Q: What does r2SCAN+rVV10//rev-vdW-DF2 give for *CH$_2$ → *CH + *H on Ni$_2$Al$_3$(10-11) (Al-terminated) (remark: the same calculation in rev-vdW-DF2 missed its lab check)?
A: The forward barrier E$_a$,fwd, referenced to the adsorbed reactant is 1.17 eV.

Q: What does r2SCAN+rVV10 give for the band of the umbrella of CH3 bonded to N (2 modes per cell) at the reacting site after the step SiMe3(NMe2) → SiMe3* + NMe2* on pristine Ge(100) in the p(2×2) asymmetric-dimer structure (1.3 nm² cell) (remark: the product may have lower forms)?
A: The relative weight of the specified vibration in the band is 75 %.

Task: estimate the LAK on r2SCAN geometries result for an O atom (bonded to 1 In and 3 Zn; 3.51 Å from the defect) at interstitial H (charge -1; as a hydroxyl; nearest metals Zn at 2.4 Å, Zn at 2.5 Å, In at 2.7 Å, In at 2.9 Å and In at 3.0 Å) in a-In–Ga–Zn–O with cation ratio In:Ga:Zn = 2:1:2 (remark: such values missed their lab check; a learned potential made the glass; it may ionize in a larger cell; metals trap two of the electrons, and in HSE06 such forms are almost never as stable as charge +1; includes a lasting rearrangement of the glass).
Answer: ¹⁷O quadrupole coupling C_Q (eQV_zz/h) 2.66 MHz

Q: What does LAK on r2SCAN geometries give for an O atom (bonded to 2 Ga and 1 Zn; 3.75 Å from the defect) at an O vacancy holding one H (charge +1; as H on metal; the missing O was bonded to 2 Ga and 1 Zn; nearest metals Ga at 1.8 Å, Ga at 1.9 Å, Zn at 2.6 Å, Zn at 2.9 Å and Ga at 3.3 Å) in a-Ga-Zn-O (cation ratio Ga:Zn = 1:1) (remark: such values missed their lab check; a learned potential made the glass)?
A: The ¹⁷O quadrupole coupling C_Q (eQV_zz/h) is 5.23 MHz.

Task: estimate the DFT-r2SCAN result for molybdenum-doped GeO$_2$ in the rutile (P42/mnm) structure (Mo on 6.25% of Ge sites, 2.2×10²¹ Mo atoms per cm³) (periodic array of neutral dopants, at the undoped r2SCAN lattice, no spin-orbit coupling) (remark: not checked against measurements).
Answer: mean energy of the lowest minority-spin Mo d level in the conduction band above the valence band edge 3.62 eV, E$_d$,min − E$_V$ for the lowest minority-spin Mo d level in the conduction band 3.43 eV, minority-spin lowest Mo d band top in the conduction band, referenced to the valence band maximum 3.75 eV, occupancy of the lowest Mo d level in the conduction band, minority spin 0.0 % and localisation on the Mo atom of the lowest minority-spin Mo d band in the conduction band 78 %

Q: What does harmonic transition-state theory on rev-vdW-DF2 give for the reaction CH3OH* → CH3* + OH* on Rh(111) precovered with 3.0 PF3 per nm² (1.01 nm² cell) (remark: this method missed its lab check on clean surfaces' barriers)?
A: The base-10 logarithm of the forward reaction rate constant in s⁻¹ at 200 °C is -5.3, the base-10 logarithm of the forward reaction rate constant in s⁻¹ at 300 °C is -2.0, the base-10 logarithm of the forward reaction rate constant in s⁻¹ at 400 °C is 0.2, the log10 of the site-normalized backward rate constant in s⁻¹ at unit coverages, 300 °C is -3.7 and the log10 of the reactive sticking coefficient at 300 °C, neglecting site blocking by the layer is -12.0.

Q: What does r2SCAN molecular dynamics give for the recoil ejection of Al from the surface of adsorbate-free AlN(10-10) (kick 50° from the outward normal at a random open azimuth to the Al atom, which has 3 Al-N bonds to the surface and lies 0.21 Å below the highest atom, 0.93 nm² cell at 0 K, one trajectory after a recoil of 22.91 eV)?
A: The atomic-sphere magnetic moment of the Al at t = 6.52 fs is 0.00 μB, the atomic-sphere magnetic moment of the Al at t = 12.84 fs is 0.15 μB, the atomic-sphere magnetic moment of the Al at t = 19.57 fs is 0.20 μB, the atomic-sphere magnetic moment of the Al at t = 27.65 fs is 0.08 μB, the atomic-sphere magnetic moment of the Al at t = 36.16 fs is 0.00 μB and the atomic-sphere magnetic moment of the Al at t = 46.05 fs is 0.00 μB.

Task: estimate the LAK on r2SCAN geometries result for an O atom (bonded to 2 Ga and 1 Zn; 3.73 Å from the defect) at an O vacancy holding one H (charge -1; as H on metal; the missing O was bonded to 2 Ga and 2 Zn; nearest metals Ga at 1.6 Å, Ga at 2.1 Å, Zn at 2.4 Å, Zn at 3.3 Å and Zn at 3.4 Å) in a-Ga-Zn-O (cation ratio Ga:Zn = 2:1) (remark: such values missed their lab check; a learned potential made the glass; metals trap two of the electrons; includes a lasting rearrangement of the glass).
Answer: ¹⁷O quadrupole coupling C_Q (eQV_zz/h) 4.36 MHz

Q: What does DFT-r2SCAN give for an O atom (bonded to 2 In and 2 Zn; 3.11 Å from the defect) at interstitial H (charge -1; as H on metal; nearest metals In at 1.9 Å, In at 2.1 Å, Ga at 2.3 Å, Ga at 2.6 Å and In at 2.8 Å) in a-In–Ga–Zn–O with cation ratio In:Ga:Zn = 10:1:1 (remark: not checked against measurements; a learned potential made the glass; usually not the lowest form at this charge; without the cell's charged background, about 0.2 eV higher per unit of positive charge; with the core hole its sign may differ)?
A: The initial-state contribution to the O 1s binding energy shift from the average over O atoms in the defect-free film is 0.13 eV and the initial-state ΔBE(O 1s) vs. the same atom without the defect is 0.40 eV.

Task: estimate the HISS result for a regular Si-Si bond with added N near the interface of SiO2 on Si(001) (model 3) (1.6 Å into the Si from interface 1) (remark: one site in one model; a metastable level in HSE06; its rebonding leaves an atom further out short of a bond; the same calculation in HSE06 missed its lab check).
Answer: (0/-1) charge transition level above the Si VBM 0.99 eV

Q: What does r2SCAN on r2SCAN+rVV10 geometries give for a free-standing (001) slab of monoclinic (P21/c) HfO$_2$ with 6 cation layers (2×1 cell, bare, doped with 1 Ca for Hf and 1 O vacancy per 53 Å² cell, dopants in the second cation layer) (remark: not checked against measurements; includes a lasting rearrangement of the host; includes a move of the O vacancy to the surface)?
A: The E$_{sol}$ per Ca (rocksalt CaO → monoclinic HfO$_2$) is 0.862 eV per Ca and the change in vacuum-level discontinuity on dopant incorporation (surface near the dopants minus remote surface) is -0.24 eV.

Task: estimate the r2SCAN on HSE06 geometries result for N on O's site next to Zn on In's site in bixbyite In2O3 [Ia-3] (charge -1, spin 1/2, on the In site with 6 O at a mean 2.19 Å, about C1 symmetry).
Answer: spin population summed over all In atoms -0.02 electrons, spin population summed over all N atoms 0.87 electrons, spin population summed over all O atoms 0.13 electrons and spin population summed over all Zn atoms 0.02 electrons

Q: What does ωB97X-D3(BJ) give for the transition state of the gas-phase silylation CoCl2 + SiHCl3 → Co(SiCl3)Cl + HCl (quartet path)?
A: The H-Cl distance (forming bond) is 1.40 Å and the Mayer bond order (MBO) of the H–Cl bond being formed is 0.65.

Q: What does binary-encounter-Bethe (BEB) theory on G0W0 levels//ωB97X-D3(BJ) give for gaseous GaHBr (name: bromohydridogallium) (remark: not checked against measurements)?
A: The k$_{iz}$ (Maxwellian, T$_e$ = 2 eV) is 4.1e-16 m³/s, the k$_{iz}$ (Maxwellian, T$_e$ = 3 eV) is 2.9e-15 m³/s, the k$_{iz}$ (Maxwellian, T$_e$ = 5 eV) is 1.6e-14 m³/s and the k$_{iz}$ (Maxwellian, T$_e$ = 10 eV) is 7.1e-14 m³/s.

Task: estimate the HISS + transition-state theory with a kT/h prefactor result for V_O near the interface of HfO$_2$/SiO$_2$ on Si$_{0.75}$Ge$_{0.25}$(001) pseudomorphically strained to Si (1.2 Å into the amorphous SiO2 from interface 1, the upper (001) face of Si0.75Ge0.25 against SiO2, total charge 0, reaction: Si-Si + H2O → Si-OH + H-Si) (remark: one path at one site in one model; may include a change elsewhere in the stack; not checked against measurements).
Answer: log₁₀ of the forward reaction rate (s⁻¹) including zero-point energy at 125 °C 7.4, log₁₀ of the forward reaction rate (s⁻¹) including zero-point energy at 400 °C 9.9, log10 of the backward rate constant in s⁻¹, including ZPE correction, at 125 °C -25.4 and log10 of the backward rate constant in s⁻¹, including ZPE correction, at 400 °C -9.5

Q: What does LAK on r2SCAN geometries give for an In atom (neighbours O at 2.09, 2.10, 2.10, 2.20 and 2.24 Å; nearest metal In at 3.12 Å; 5.58 Å from the defect) at an O vacancy with one H 2.6 Å away (charge 0; as H on metal; the missing O was bonded to 1 Ga and 3 Zn; the metals nearest to the vacant site are Ga at 2.0 Å, Zn at 2.3 Å, Zn at 2.6 Å, Zn at 2.8 Å and Zn at 3.3 Å) in amorphous InGaZnO4 of low density (5.53 g/cm³) (remark: a learned potential made the glass; the structure isn't a minimum in HSE06; it may ionize in a larger cell; this form is never the stable one in HSE06)?
A: The s contribution to the local spin moment in the PAW sphere is 0.003 electrons, the on-site p spin magnetisation within the PAW radius is 0.001 electrons and the l = 2 spin population in the atom's PAW augmentation sphere is 0.000 electrons.